DFT results

1. PdSeS (space group P212121): r²SCAN mean atomic volume 21.6 Å^3/atom